Simulation summary

With RPBE//r²SCAN+rVV10, we obtain for the reaction ZnEt2 → ZnEt* + Et* (dissociative adsorption) on bare Ta(110) (1.23 nm² cell) (remark: r2SCAN+rVV10 missed its lab check on barriers) an activation energy from the adsorbed state of 0.07 eV, a ΔE‡ measured from the infinitely separated reactants of -0.49 eV and a reverse activation energy of 1.05 eV. Calculations on the homogeneous gas reaction in which Si(OCH3)4 and GeH4 swap ligands to yield SiH(OCH3)3 and GeH3OCH3 with ωB97X-D3(BJ) yield an interatomic distance R(Si-H) of the newly created bond in the first product of 1.48 Å, a BO_Mayer(Si–H) of the new bond in product 1 of 0.97, a first product's Hirshfeld charge on silicon of 0.50 e, a newly formed Ge–O bond distance in product 2 of 1.78 Å, a MBO(Ge–O) for the new bond in the second product of 0.99 and a Ge Hirshfeld charge (product 2) of 0.38 e. With r²SCAN+rVV10, we obtain for a loss peak (mostly the bend of OH bonded to three Al) in the infrared difference spectrum (after less before, reacting groups only, field normal to the surface, 20 cm-1 line width) of the step O-H* + HfCl4 → O-HfCl3* + HCl on a-Al2O3 with 7.2 surface OH sites per nm² (slab model with a cell area of 1.1 nm²) (remark: not checked against measurements; one small patch, and a learned potential made the glass; other bonds also changed, which the equation doesn't show; the product may have lower forms) an infrared (IR) absorption intensity lost per simulation cell, as for one line of the same height of 12 km/mol. With r²SCAN on HSE06 geometries, we obtain for a substitutional vanadium impurity at the silicon site in 4H-SiC (4H polytype, charge -1, spin 1, on the quasi-cubic site of Si, about C3v symmetry, nucleus: C with 3 Si at 1.84 to 1.85 Å and 1 V at 2.03 Å, 2.03 Å from the atom with the most spin, mean of 3 alike) (remark: in a test radical the isotropic part was over 25% off the all-electron value) an isotropic ¹³C hyperfine coupling constant of -10.8 MHz and a ¹³C anisotropic hyperfine parameter b (A∥ = a + 2b) of 0.30 MHz. With ωB97M-V//ωB97X-D3(BJ), we obtain for the gas-phase dissociative electron attachment e⁻ + AsMe2(OtBu) → AsMe2 + OtBu⁻ (remark: not checked against measurements) a thermochemical threshold at 0 K of 1.33 eV. With r²SCAN+rVV10, we obtain for the reaction Hf(OiPr)* + 3 F* → Hf vacancy + HfF3(OiPr)(g) at a top Hf atom (originally bonded to 6 F; already out on the surface, 6.3 Å from its lattice site) on fluorinated m-HfO2(-111), F areal density 18.3 × 10¹⁴ cm⁻² (restructured surface, 1.31 nm² supercell) (remark: not checked against measurements; a state may be metastable; the surface has many rebuilt forms, and lower ones may exist; the surface is metastable, as it has a lower form) a desorption energy (E_des) of the etch product of 2.79 eV. Calculations on the gas-phase proton-transfer reaction Ta(CH3)3Cl2 + PH3 → Ta(CH3)3(PH2)Cl + HCl with PBE0-D3(BJ)//ωB97X-D3(BJ) (remark: the same calculation in ωB97M-V missed its lab check on transition metals' reaction enthalpies) yield an enthalpy of reaction at 298 K of 138.2 kJ mol⁻¹. Calculations on a substitutional magnesium impurity at the boron site paired with a substitutional magnesium impurity at the boron site (MgB–MgB) in BN (F-43m) (charge -1, spin 1/2, about C2v symmetry, nucleus: B with 4 N at 1.46 to 1.60 Å, 1.46 Å from the atom with the most spin, mean of 2 alike) with HSE06 yield an atomic spin population (Voronoi partitioning) of -0.008 electrons, a local s-channel spin population (PAW-sphere projection) of -0.004 electrons and a p-orbital spin population in the atom's PAW sphere of -0.014 electrons. Calculations on an O atom (bonded to 2 Ga and 1 Zn at 1.87 to 2.01 Å) in Ga-Zn-O in the amorphous phase (Ga:Zn at. ratio 1:1) (sample 8, generated by quenching, no defect introduced) with r²SCAN (remark: such values missed their lab check; a learned potential made the glass) yield a ¹⁷O quadrupolar coupling constant C_Q of -3.03 MHz and an asymmetry parameter η of the electric field gradient tensor of 0.88. With r²SCAN, we obtain for diffusion of interstitial rhodium in TiTaN2 (I41/amd) (atomically ordered alloy) (remark: not checked against measurements) a diffusion barrier along [100] of 1.01 eV, an activation energy for migration in three dimensions of 1.17 eV and a solution energy at the highest saddle point, relative to bulk Rh of 8.45 eV. Calculations on random substitution of nickel by cobalt in NiSi (Pnma) (mean over directions with stationary atoms, defect-to-lattice-site ratio 3.1:100, or 6% of the nickel positions) with r²SCAN + Kubo-Greenwood on PBEsol geometries (remark: the extrapolation to zero broadening is over 20% unsure) yield an electrical resistivity in the T → 0 limit of 7.0 μΩ cm and a residual resistivity per unit defect concentration of 2.2 μΩ cm per % of sites. With LC-ωPBE-D3(BJ)/SMD//B3LYP-D4, we obtain for the aqueous reaction with reactants CH3C(O)OOH and Si(OH)3(PH2) and products CH3COOH and Si(OH)3(OPH2) (1 molar in pure water, molecules treated as undissociated, explicit solvent omitted) (remark: checked against only a few measurements) a ΔrG(25 °C) of -401.5 kJ mol⁻¹. With r²SCAN+rVV10, we obtain for a gain peak (mostly the As-H stretch of AsH2 bonded to Ge) in the infrared difference spectrum (after less before, reacting groups only, field normal to the surface, 20 cm-1 line width) of the step AsH3(g) → AsH2* + H* (at the two atoms of one dimer (bare Ge and bare Ge)) on clean Si(001)-2×1, with its top two layers of Ge (slab model with a cell area of 2.4 nm²) (remark: not checked against measurements; the product may have lower forms) an IR intensity increase ΔI per cell, as one line of the same peak height of 3.7 km/mol. Calculations on the band of the rock of CH3 bonded to C (mixed with the C-C stretch of CH3 bonded to C; 2 modes per cell) at the reacting site before the step O-H* + O-Ru(EtCp)* → (O)2Ru* + EtCpH (earlier: Ru(EtCp)(dmpd) binds at O-H and loses dmpd as Hdmpd; dmpd = 2,4-dimethylpentadienyl) on a-SiO2 with 4.1 surface OH sites per nm² (slab model with a cell area of 1.5 nm²) with GGA-PBEsol (remark: not checked against measurements; one small patch, and a learned potential made the glass; rough, from few k-points) yield an in-plane infrared intensity Ix + Iy per cell of 4.7 km/mol. With r²SCAN+rVV10, we obtain for a surface Zn atom (bonded to 3 O, and to O of the adsorbate; 1.3 Å below the adsorbate-free surface's top heavy atom; one of 2 alike) beside the adsorbed product of the step OH* + H2O2 → OOH* + H2O on hydroxylated wurtzite ZnO(0001) (5.6 bridging OH/nm²) (coverage 0.92 × 10¹⁴ cm⁻²) (remark: the slab has an unscreened polarization field; the product may have lower forms) a shortest Zn–O bond length of 1.96 Å, a length of the longest zinc–oxygen bond of 1.97 Å and a Zn–O(ads) bond length of 2.05 Å. Calculations on the etch reaction LaCl3(s) + 3 NH3(g) → La(NH2)3(g) + 3 HCl(g) of LaCl3 (bulk) (P63/m) with r²SCAN+rVV10 yield an overall ΔE per removed atom of 8.12 eV. Calculations on gaseous Ru(PMe3) (name: (trimethylphosphine)ruthenium) with binary-encounter-Bethe (BEB) theory on G0W0 levels//ωB97X-D3(BJ) (remark: not checked against measurements) yield a σ_ion (total, electron impact, 50 eV) of 23.4 Å², a σ_ion (total, electron impact, 70 eV) of 23.8 Å², a σ_ion (total, electron impact, 100 eV) of 22.5 Å², a σ_ion (total, electron impact, 200 eV) of 17.3 Å², a σ_ion (total, electron impact, 500 eV) of 9.93 Å² and a σ_ion (total, electron impact, 1000 eV) of 5.97 Å². Calculations on the band of the symmetric W-F stretch of F bonded to W (one mode per cell) at the reacting site after the step WF6 → WF5* + F* on Ru(0001), with a quarter layer of O in hcp hollows (2×2) (slab model with a cell area of 1.0 nm²) with r²SCAN+rVV10 (remark: such values missed their lab check in r2SCAN+rVV10; the product may have lower forms) yield a harm. freq. of 733 cm^-1. With RPBE//rev-vdW-DF2, we obtain for the reaction Mo((CH3)3CN)2(N(CH3)2)2* → Mo((CH3)3CN)(N(CH3)2)2* + (CH3)3CN* on Si-terminated Mo5Si3(110) (remark: this method puts whole depositions too far uphill) a reaction energy with each species adsorbed separately of -0.39 eV. Calculations on C on As's site next to Te on As's site in zinc-blende GaAs (F-43m) (in its lowest form at each charge) with r²SCAN yield an Ω_rel at q = 0 of -14.6 Å^3, a minimum dE_f/dε over defect orientations for biaxial tensile strain in the (001) plane, charge state 0 of 68 meV/%, a maximum dE_f/dε over defect orientations for biaxial tensile strain in the (001) plane, charge state 0 of 80 meV/%, a minimum ∂E_form/∂ε over orientations, uniaxial tension along [110] with lateral relaxation, charge state 0 of 26 meV/% and a dE_f/dε for uniaxial stress ∥ [110] (ε > 0 in tension, q = 0, max. over orientations) of 40 meV/%. Calculations on (Y, P):Hf0.5Zr0.5O2, antipolar orthorhombic Pbca, Y/(all cations) = 3.12%, P/(all cations) = 3.12% (zero external stress, random alloy modelled by one Hf15Zr15YPO64 SQS) with r²SCAN+rVV10 yield an average effective coordination number of Y of 6.8, a d_mean(Y), bond length of 2.258 Å, an average effective coordination number of Hf of 6.7, a d_mean(Hf), bond length of 2.131 Å, an average effective coordination number of Zr of 6.6 and a d_mean(Zr), bond length of 2.142 Å. With PBEsol on rescaled r²SCAN geometries (VASP), we obtain for P solute atom at an Ag lattice site, coherent TB on (111), in Ag (Fm-3m) (with respect to the same site in the bulk) (remark: not checked against measurements) a site energy ΔE in a hexagonal (ABA) stacking environment, 0.0 Å from the central plane of the planar defect of -0.040 eV and an E_site at d = 2.4 Å from the fault center (cubic layer) of -0.029 eV. Calculations on the vapor-phase exchange reaction of Si(OCH3)4 with SiH3N(CH3)2 yielding Si(N(CH3)2)(OCH3)3 and SiH3OCH3 with ωB97X-D3(BJ) yield a ΔSTS (298 K, 1 bar, singlet, step 1 of 2, vs. separated reactants) of -239.7 J/(mol K) and a zero-point energy contribution to the transition-state enthalpy relative to the separated reactants (singlet pathway, step 1 of 2) of 13.4 kJ mol⁻¹. Calculations on S diffusion in bulk Ir with rev-vdW-DF2 (remark: the same calculation in r2SCAN missed its lab check) yield a Q = E_f + Em (E_f = 0 if no defect must form) of 2.87 eV. With DD-r²SCAN, we obtain for a substitutional gold impurity at the magnesium site (AuMg) in MgO (Fm-3m) (μ_tot(q = +1) = 2 μB, μ_tot(q = 0) = 1 μB) (remark: the spin is unsure) a (+/0) defect level above the top of the valence band of 3.42 eV and a (+/0) defect level below the bottom of the conduction band of 5.20 eV. Calculations on the reaction HBr(g) → HBr(surface, split or whole) on initially adsorbate-free monoclinic WO3(001) after uptake of 1.8 HBr per nm² (in-plane supercell area: 1.08 nm2) with RPBE//r²SCAN+rVV10 (remark: not checked against measurements) yield an average reaction energy from zero to this coverage of 0.02 eV and an avg. reaction energy, initial coverage 0.9 nm⁻², final coverage as stated of -0.16 eV. Calculations on Fe on Ga's site next to In on Ga's site in beta-Ga2O3 (C2/m) (charge 0, spin 5/2, on the Ga site with 6 O at a mean 2.00 Å and the Ga site with 6 O at a mean 2.00 Å, about C1 symmetry, nucleus: Fe with 6 O at 1.94 to 2.12 Å, part of the defect and with the most spin) with r²SCAN on HSE06 geometries yield an atomic spin population (Voronoi partitioning) of 4.195 electrons. With PBE0-D3(BJ)/SMD//B3LYP-D4, we obtain for the aqueous cleavage of the Si-O bond of Si(OH)3-OH by water (helped by H2PO4⁻) (3 additional explicit water molecules, 1 M etchant, associative mechanism) (remark: this method missed its lab check; in ωB97M-V/SMD it lies below a neighboring minimum, so is no barrier from that side) a Gibbs free energy of the first transition state (Si-O bond formation and H transfer) relative to the separated reactants at 25 °C of 51.4 kJ mol⁻¹. Calculations on an O atom (bonded to 3 In; 3.42 Å from the defect) at an O vacancy (charge 0; the missing O was bonded to 2 In and 1 Ga; nearest metals In at 1.6 Å, Ga at 1.6 Å, In at 2.3 Å, In at 3.2 Å and Ga at 3.5 Å) in amorphous In-Ga oxide (In:Ga = 3:1) with LAK on r²SCAN geometries (remark: such values missed their lab check; a learned potential made the glass) yield a ¹⁷O quadrupolar coupling constant C_Q of 5.66 MHz. Calculations on potassium interstitial in amorphous W36Si14N50 (starting positions at the largest voids, after relaxation, mean over sites) with r²SCAN (remark: this method missed its lab check; a learned potential made the glass; the glass settled further at some sites; other atoms move most in some hops; single hops understate the barrier to diffusion) yield a minimum migration energy for one hop of 2.67 eV and a solution energy at the easiest hop's saddle against bulk K of 2.62 eV. With rev-vdW-DF2, we obtain for TaH3Cp2 adsorbed on N-terminated ε-TaN(10-11) (remark: this method missed its lab check; an adsorbate's ring lies on the surface, and has nearly left its metal) an adsorption energy E_ads (negative = bound) of -3.49 eV and a formation energy relative to Ta(s), CH4(g) and H2(g) of 7.39 eV. With r²SCAN molecular dynamics, we obtain for one impact of a neutral 25 eV Br atom on β-Si3N4(0001) (clean, reconstructed surface) (θ = 0°, aim point 0.1 Å from the topmost Si, impact parameter 0.10 Å to an Si 0.6 Å below the top and 1.66 Å to an N at the top, T = 0 K) (remark: not checked against measurements; one trajectory, not a mean) a relaxed depth d of the Br that remains, measured down from the host's highest atom of -1.1 Å, a broken-bond count in the slab among the atoms that remain, after relaxation of 2 and a number of new bonds in the slab between the atoms that remain, after relaxing of 1.